Relaxed structures from a DFT study of As on Ga's site at the P core of the 30° Shockley partial in GaP (F-43m)

They can include metastable forms and reference structures, such as a clean host or a free molecule. Learned potentials proposed many of the starting structures, and made any amorphous part.

The defect in the dipole's cell (AsGa287P288, charge -2), relaxed in r2SCAN:
576
Lattice="20.6184 -18.908 0.9328 19.5518 18.908 -0.8187 0 0 15.4207" pbc="T T T"
P 12.014 9.05 -0.367
Ga 27.618 9.844 -0.261
P 16.504 5.868 -0.198
Ga 18.738 6.658 -0.156
Ga 25.433 6.679 -0.195
P 18.735 9.024 -0.165
P 25.409 9.035 -0.194
Ga 14.258 9.822 -0.239
Ga 20.965 9.817 -0.152
P 14.29 12.19 -0.208
P 23.215 5.89 -0.149
P 20.986 12.18 -0.115
Ga 16.534 12.968 -0.131
Ga 23.214 12.98 -0.133
P 23.267 15.34 -0.061
P 16.602 15.329 -0.045
Ga 18.848 16.13 -0.018
Ga 14.514 0.323 0.101
P 16.886 -3.556 0.217
Ga 25.825 -2.741 0.222
P 12.428 -0.684 0.302
P 30.428 -3.443 0.38
Ga 12.494 -2.967 0.408
Ga 10.287 -5.974 0.521
Ga 30.41 -5.83 0.467
P 8.064 -6.727 0.598
P 10.271 -3.655 0.565
Ga 5.943 -2.751 0.708
Ga 32.698 -2.701 0.821
P 6.113 -0.386 0.796
Ga 3.915 0.4 0.914
P 39.647 -0.409 1.054
Ga 37.446 0.393 1.116
P 4.077 2.768 1.142
P 32.87 -0.356 1.228
Ga 6.339 3.545 1.196
P 6.386 5.914 1.29
Ga 33.163 3.599 1.442
P 10.93 2.62 1.508
P 33.2 5.946 1.482
Ga 8.643 6.665 1.45
Ga 10.892 9.861 1.536
P 30.95 2.885 1.608
P 13.137 5.853 1.622
Ga 28.753 6.729 1.615
P 28.74 9.07 1.641
Ga 13.15 3.465 1.682
P 26.552 5.902 1.723
Ga 15.371 6.651 1.714
P 15.377 9.023 1.7
Ga 24.298 9.819 1.743
P 17.694 2.733 1.81
P 24.396 2.749 1.832
Ga 19.917 3.523 1.831
Ga 26.606 3.541 1.773
P 19.871 5.883 1.779
Ga 22.095 6.67 1.777
P 22.076 9.029 1.772
Ga 17.614 9.811 1.759
P 17.641 12.176 1.798
P 24.303 12.173 1.782
Ga 19.875 12.969 1.82
P 28.886 -0.387 1.877
Ga 24.527 0.391 1.93
P 19.935 15.331 1.901
Ga 22.17 16.138 1.885
P 15.672 -0.425 2.033
P 22.318 -0.402 1.966
Ga 11.093 0.253 2.016
Ga 17.86 0.378 1.982
P 18.013 -16.147 2.121
Ga 20.239 -15.349 2.085
P 20.233 -3.546 2.11
Ga 22.453 -2.758 2.105
P 20.299 -12.986 2.162
Ga 15.865 -12.191 2.227
Ga 22.531 -12.198 2.164
P 22.55 -9.834 2.196
Ga 18.089 -9.05 2.208
Ga 24.786 -9.048 2.231
P 18.069 -6.693 2.198
P 24.778 -6.684 2.21
Ga 20.289 -5.904 2.173
P 26.972 -3.528 2.19
Ga 15.778 -2.782 2.155
Ga 29.205 -2.705 2.231
Ga 30.941 0.628 2.238
P 15.871 -9.839 2.259
Ga 13.637 -5.989 2.318
Ga 27.013 -5.889 2.275
P 13.615 -3.663 2.318
P 29.277 -9.855 2.363
Ga 11.418 -9.085 2.38
P 11.412 -6.749 2.42
P 31.535 -6.663 2.428
Ga 6.967 -5.938 2.544
Ga 9.194 -2.782 2.526
Ga 33.788 -5.913 2.642
P 6.988 -3.596 2.611
P 33.843 -3.549 2.73
Ga 36.111 -2.781 2.823
P 2.77 -0.4 2.829
Ga 7.222 0.363 2.775
Ga 0.566 0.397 2.893
P 36.34 -0.422 3.024
Ga 34.148 0.359 3.125
P 7.453 2.725 3.123
P 9.268 -0.56 3.18
P 34.247 2.749 3.326
Ga 9.751 3.403 3.379
P 9.764 5.816 3.401
Ga 32.096 6.714 3.432
Ga 29.882 3.695 3.548
P 29.854 6.016 3.543
Ga 11.997 6.645 3.521
P 12.01 9.034 3.487
Ga 14.252 9.818 3.615
Ga 27.63 9.83 3.59
P 14.28 12.189 3.649
P 14.338 2.71 3.661
P 27.721 2.759 3.694
Ga 16.56 3.514 3.721
P 16.516 5.878 3.659
P 23.22 5.889 3.703
Ga 18.745 6.664 3.7
Ga 25.438 6.681 3.657
P 18.735 9.026 3.69
P 25.413 9.035 3.659
Ga 20.963 9.816 3.703
P 20.979 12.177 3.74
Ga 16.524 12.966 3.727
Ga 23.204 12.972 3.72
Ga 27.798 0.378 3.82
P 21.059 2.742 3.77
Ga 23.273 3.53 3.752
P 16.583 15.329 3.819
P 23.249 15.332 3.797
Ga 18.825 16.129 3.84
P 19.005 -0.407 3.911
P 25.601 -0.398 3.896
Ga 14.531 0.354 3.944
Ga 21.204 0.386 3.887
P 21.336 -16.141 4.004
Ga 23.578 -15.346 4.006
Ga 19.116 -2.763 4.034
P 12.35 -0.447 4.022
Ga 16.904 -15.355 4.065
P 16.963 -12.992 4.138
P 23.642 -12.98 4.09
Ga 19.184 -12.2 4.098
Ga 25.887 -12.197 4.142
P 19.2 -9.837 4.131
Ga 21.427 -9.049 4.12
P 21.411 -6.688 4.107
Ga 16.959 -5.917 4.134
Ga 23.64 -5.903 4.123
P 16.912 -3.561 4.079
P 23.586 -3.544 4.054
Ga 25.813 -2.746 4.082
P 25.914 -9.826 4.169
Ga 14.768 -9.081 4.212
P 14.759 -6.741 4.227
P 28.17 -6.657 4.225
P 30.442 -3.44 4.23
Ga 12.461 -2.794 4.194
P 12.547 -9.857 4.281
Ga 28.159 -9.039 4.264
Ga 30.413 -5.829 4.318
P 8.076 -6.734 4.448
Ga 10.307 -5.979 4.374
P 10.284 -3.648 4.412
Ga 5.921 -2.769 4.56
Ga 32.734 -2.733 4.663
P 6.039 -0.4 4.691
Ga 31.008 0.624 4.72
Ga 3.858 0.403 4.79
P 39.595 -0.408 4.917
Ga 37.392 0.391 4.993
P 4.065 2.769 4.998
Ga 6.332 3.541 5.039
P 33.059 -0.413 5.072
P 6.381 5.911 5.143
Ga 33.185 3.602 5.278
P 33.209 5.946 5.34
Ga 8.641 6.655 5.291
P 10.923 2.642 5.418
P 30.985 2.868 5.426
Ga 10.89 9.859 5.385
Ga 13.166 3.476 5.547
P 13.137 5.858 5.481
Ga 28.751 6.733 5.497
P 28.744 9.072 5.507
Ga 26.598 3.545 5.61
P 19.878 5.886 5.634
P 26.55 5.904 5.579
Ga 15.376 6.654 5.57
Ga 22.101 6.67 5.631
P 15.376 9.024 5.554
P 22.076 9.027 5.626
Ga 17.613 9.808 5.614
Ga 24.299 9.811 5.597
P 24.296 12.164 5.634
P 29.061 -0.336 5.722
P 17.719 2.742 5.671
P 24.39 2.75 5.688
Ga 19.938 3.527 5.69
P 17.638 12.172 5.651
Ga 19.869 12.965 5.674
Ga 22.146 16.134 5.736
P 22.302 -0.404 5.84
Ga 17.891 0.386 5.825
Ga 24.5 0.391 5.812
P 19.92 15.326 5.752
Ga 20.223 -15.347 5.939
P 15.706 -0.415 5.86
Ga 11.162 0.308 5.94
P 17.996 -16.148 5.978
P 20.291 -12.984 6.016
Ga 22.522 -12.191 6.016
P 22.548 -9.827 6.049
Ga 20.292 -5.905 6.034
P 20.236 -3.547 5.975
P 26.992 -3.504 6.038
Ga 15.791 -2.772 5.998
Ga 22.453 -2.759 5.966
Ga 15.873 -12.194 6.087
P 15.878 -9.845 6.129
Ga 18.093 -9.05 6.069
Ga 24.784 -9.038 6.083
P 18.074 -6.693 6.064
P 24.783 -6.672 6.063
Ga 13.63 -5.937 6.144
Ga 27.019 -5.868 6.121
P 13.597 -3.583 6.101
Ga 29.233 -2.671 6.077
P 29.276 -9.862 6.21
Ga 11.433 -9.112 6.227
P 11.437 -6.782 6.251
P 31.531 -6.664 6.282
Ga 6.962 -5.963 6.39
Ga 9.188 -2.907 6.38
Ga 33.783 -5.912 6.505
P 6.962 -3.619 6.466
P 33.83 -3.547 6.608
Ga 36.094 -2.77 6.69
P 2.71 -0.402 6.682
Ga 0.529 0.402 6.74
Ga 7.07 0.392 6.668
P 36.274 -0.405 6.92
P 9.155 -0.606 7.034
Ga 34.063 0.417 7.045
P 7.445 2.734 6.98
P 34.235 2.782 7.195
Ga 9.749 3.451 7.262
P 9.753 5.85 7.259
Ga 32.094 6.709 7.293
P 12.01 9.045 7.34
Ga 29.889 3.591 7.384
P 29.872 5.947 7.392
Ga 11.997 6.66 7.377
Ga 27.625 9.834 7.445
P 14.358 2.734 7.518
P 27.703 2.775 7.54
P 16.525 5.891 7.515
Ga 25.436 6.676 7.515
P 18.738 9.031 7.546
P 25.412 9.032 7.515
Ga 14.256 9.819 7.47
P 14.286 12.187 7.502
Ga 27.876 0.424 7.616
P 21.063 2.743 7.633
Ga 16.58 3.53 7.576
Ga 23.278 3.533 7.613
P 23.218 5.891 7.561
Ga 18.754 6.671 7.555
Ga 20.966 9.816 7.558
P 20.975 12.176 7.595
Ga 16.53 12.966 7.581
Ga 23.199 12.965 7.573
P 23.223 15.323 7.645
P 25.662 -0.387 7.727
P 16.593 15.327 7.668
Ga 18.835 16.129 7.699
P 18.983 -0.402 7.782
Ga 14.604 0.386 7.763
Ga 21.186 0.386 7.756
P 21.324 -16.138 7.854
Ga 16.904 -15.354 7.93
Ga 23.562 -15.335 7.854
P 23.633 -12.972 7.941
P 16.898 -3.551 7.938
P 23.597 -3.538 7.91
Ga 19.108 -2.76 7.892
Ga 25.826 -2.739 7.932
P 12.443 -0.428 7.853
P 16.965 -12.993 7.999
Ga 19.186 -12.199 7.957
Ga 25.878 -12.192 7.991
P 19.206 -9.838 7.99
P 25.91 -9.821 8.019
Ga 21.432 -9.048 7.979
P 21.419 -6.687 7.965
Ga 16.951 -5.909 7.992
Ga 23.648 -5.898 7.979
Ga 12.496 -2.791 8.029
Ga 14.754 -9.057 8.063
Ga 28.149 -9.017 8.098
P 14.737 -6.701 8.07
P 28.163 -6.643 8.07
P 30.428 -3.439 8.088
P 12.54 -9.853 8.151
Ga 10.327 -6.058 8.192
Ga 30.409 -5.825 8.171
P 10.354 -3.746 8.199
P 8.076 -6.735 8.296
Ga 5.882 -2.781 8.408
Ga 32.7 -2.7 8.531
P 5.907 -0.404 8.538
Ga 3.759 0.425 8.639
P 39.622 -0.41 8.783
Ga 37.428 0.391 8.835
P 4.042 2.78 8.845
P 32.874 -0.355 8.939
Ga 6.312 3.552 8.892
P 6.372 5.924 8.991
Ga 8.612 6.735 9.117
Ga 33.165 3.598 9.159
P 33.202 5.945 9.204
Ga 10.891 9.876 9.236
P 9.199 -0.602 9.324
P 10.949 2.735 9.267
P 30.951 2.886 9.321
P 13.152 5.896 9.334
Ga 28.757 6.733 9.327
Ga 13.189 3.526 9.398
P 26.555 5.905 9.436
Ga 15.39 6.674 9.427
P 15.384 9.04 9.412
P 28.745 9.077 9.354
P 17.713 2.746 9.533
P 24.398 2.751 9.546
Ga 19.934 3.529 9.548
Ga 26.608 3.544 9.486
P 19.878 5.889 9.492
Ga 22.102 6.673 9.489
P 22.08 9.032 9.482
Ga 17.621 9.82 9.471
Ga 24.303 9.819 9.451
P 17.643 12.182 9.51
P 24.304 12.174 9.484
Ga 19.876 12.971 9.534
P 28.889 -0.385 9.588
Ga 24.531 0.393 9.646
P 19.931 15.332 9.616
Ga 22.162 16.136 9.603
P 15.654 -0.402 9.742
P 22.321 -0.401 9.687
Ga 11.269 0.412 9.707
Ga 17.858 0.39 9.698
P 18.006 -16.149 9.835
Ga 20.228 -15.346 9.799
P 20.237 -3.546 9.828
Ga 22.457 -2.758 9.82
P 20.295 -12.985 9.875
Ga 15.867 -12.191 9.941
Ga 22.526 -12.193 9.878
P 22.551 -9.831 9.908
Ga 18.092 -9.05 9.922
Ga 24.785 -9.043 9.941
P 18.074 -6.692 9.915
P 24.779 -6.68 9.921
Ga 20.294 -5.904 9.888
P 26.973 -3.526 9.899
Ga 15.779 -2.76 9.861
Ga 29.207 -2.704 9.941
P 15.874 -9.838 9.973
P 29.263 -9.806 10.045
Ga 13.617 -5.912 10.004
Ga 27.014 -5.886 9.982
P 13.575 -3.55 9.979
Ga 9.205 -2.882 10.043
Ga 30.944 0.628 9.951
Ga 11.425 -9.08 10.099
P 11.416 -6.738 10.135
P 31.535 -6.652 10.134
Ga 6.97 -5.949 10.238
P 6.985 -3.601 10.288
Ga 7.219 0.402 10.339
Ga 33.79 -5.907 10.352
P 33.843 -3.546 10.441
Ga 36.111 -2.78 10.539
P 2.731 -0.402 10.575
Ga 0.538 0.401 10.629
P 36.338 -0.422 10.749
Ga 34.147 0.358 10.843
P 7.473 2.746 10.794
P 34.249 2.747 11.042
Ga 9.709 3.622 11.045
P 9.734 5.974 11.056
Ga 32.094 6.728 11.15
Ga 11.999 6.693 11.225
P 12.015 9.071 11.193
Ga 29.884 3.699 11.26
P 29.855 6.022 11.256
Ga 14.26 9.836 11.327
Ga 27.633 9.846 11.3
P 14.33 2.748 11.378
P 27.723 2.762 11.406
Ga 16.563 3.527 11.437
P 16.52 5.891 11.372
P 23.222 5.894 11.416
Ga 18.751 6.671 11.411
Ga 25.441 6.688 11.369
P 18.742 9.034 11.401
P 25.417 9.045 11.37
Ga 20.971 9.823 11.414
P 14.286 12.204 11.36
P 20.992 12.185 11.45
Ga 16.531 12.973 11.441
Ga 23.221 12.981 11.43
Ga 27.801 0.379 11.532
P 21.061 2.744 11.489
Ga 23.276 3.533 11.467
P 16.59 15.334 11.534
P 23.283 15.344 11.498
P 18.986 -0.404 11.629
P 25.606 -0.399 11.609
Ga 14.488 0.397 11.639
Ga 21.193 0.387 11.602
Ga 18.834 16.131 11.559
P 21.33 -16.138 11.716
Ga 23.571 -15.34 11.722
Ga 19.106 -2.761 11.744
P 12.258 -0.398 11.741
Ga 16.904 -15.355 11.78
P 23.64 -12.976 11.803
Ga 19.187 -12.2 11.813
P 19.204 -9.838 11.844
Ga 21.43 -9.05 11.835
P 21.415 -6.689 11.821
Ga 16.952 -5.909 11.842
Ga 23.644 -5.903 11.837
P 16.896 -3.553 11.788
P 23.59 -3.545 11.768
Ga 25.817 -2.749 11.796
P 16.965 -12.992 11.851
Ga 25.885 -12.191 11.853
P 25.914 -9.821 11.878
Ga 14.759 -9.057 11.909
P 14.74 -6.708 11.91
P 28.17 -6.65 11.935
P 30.442 -3.438 11.941
Ga 12.435 -2.767 11.91
P 12.541 -9.837 12.007
Ga 28.157 -9.028 11.972
Ga 10.28 -5.906 12.049
Ga 30.415 -5.826 12.029
P 10.238 -3.536 12.048
P 8.072 -6.711 12.154
Ga 5.967 -2.762 12.266
P 6.188 -0.396 12.336
Ga 32.734 -2.733 12.375
Ga 31.008 0.625 12.432
Ga 3.956 0.399 12.458
P 39.599 -0.408 12.654
Ga 37.395 0.393 12.719
P 4.087 2.767 12.696
Ga 6.348 3.54 12.742
P 33.056 -0.413 12.787
P 6.391 5.913 12.843
P 10.812 2.826 12.942
Ga 33.184 3.605 12.99
Ga 8.639 6.691 13.007
P 30.986 2.869 13.136
P 33.209 5.95 13.05
Ga 10.893 9.87 13.101
Ga 13.08 3.521 13.22
P 13.134 5.895 13.183
Ga 28.751 6.745 13.207
P 28.738 9.087 13.22
Ga 26.599 3.549 13.321
P 19.875 5.886 13.346
P 26.551 5.91 13.291
Ga 15.374 6.668 13.28
Ga 22.1 6.674 13.343
P 15.383 9.037 13.264
P 22.082 9.035 13.338
Ga 17.62 9.817 13.325
Ga 24.306 9.828 13.309
P 24.315 12.187 13.345
P 29.062 -0.337 13.434
P 17.702 2.738 13.385
P 24.391 2.751 13.4
Ga 19.925 3.525 13.404
P 17.65 12.18 13.362
Ga 19.884 12.973 13.386
Ga 22.188 16.141 13.447
P 22.3 -0.405 13.548
Ga 17.836 0.38 13.532
Ga 24.499 0.392 13.521
P 19.95 15.334 13.462
P 15.628 -0.415 13.571
P 18.001 -16.146 13.693
Ga 20.229 -15.348 13.658
P 20.296 -12.985 13.731
Ga 22.529 -12.193 13.735
Ga 20.289 -5.905 13.742
P 20.231 -3.548 13.682
Ga 15.759 -2.773 13.706
Ga 22.45 -2.76 13.676
Ga 15.871 -12.187 13.792
P 15.873 -9.835 13.826
P 22.553 -9.829 13.764
Ga 18.091 -9.048 13.777
Ga 24.79 -9.041 13.799
P 18.069 -6.692 13.768
P 24.786 -6.675 13.777
Ga 13.614 -5.939 13.84
Ga 27.024 -5.876 13.84
P 13.565 -3.594 13.813
P 26.995 -3.51 13.753
Ga 29.235 -2.673 13.79
As 11.356 0.484 13.828
P 29.274 -9.837 13.925
Ga 11.411 -9.05 13.937
P 11.39 -6.7 13.963
P 31.533 -6.655 13.995
Ga 6.983 -5.919 14.107
Ga 9.245 -2.765 14.075
Ga 33.786 -5.907 14.218
P 7.023 -3.569 14.177
P 33.832 -3.543 14.32
Ga 7.308 0.425 14.299
Ga 36.096 -2.768 14.403
P 2.81 -0.398 14.378
Ga 0.6 0.398 14.447
P 9.404 -0.502 14.579
P 36.271 -0.405 14.636
P 7.463 2.767 14.684
Ga 34.062 0.418 14.758
P 34.236 2.782 14.904
Ga 9.755 3.475 14.914
P 9.759 5.865 14.968
Ga 32.088 6.722 14.994
Ga 29.888 3.593 15.093
P 29.87 5.949 15.1
Ga 11.998 6.666 15.091
P 14.281 2.687 15.197
P 27.703 2.776 15.25
Ga 27.875 0.424 15.326
P 21.057 2.741 15.342
Ga 16.516 3.496 15.277
Ga 23.273 3.532 15.322
P 25.662 -0.388 15.435
P 18.967 -0.406 15.476
Ga 21.173 0.383 15.456
P 21.348 -16.14 15.565
Ga 16.905 -15.35 15.639
Ga 23.592 -15.35 15.569
P 23.596 -3.54 15.619
Ga 19.096 -2.762 15.596
P 16.964 -12.988 15.706
P 23.649 -12.984 15.653
Ga 19.187 -12.198 15.668
Ga 25.894 -12.203 15.705
P 19.204 -9.837 15.698
P 25.916 -9.83 15.733
Ga 21.431 -9.048 15.689
P 21.417 -6.687 15.674
Ga 16.941 -5.913 15.695
Ga 23.647 -5.9 15.689
P 12.529 -9.836 15.845
Ga 14.752 -9.062 15.763
Ga 28.158 -9.036 15.833
P 14.73 -6.713 15.766
P 28.167 -6.657 15.794
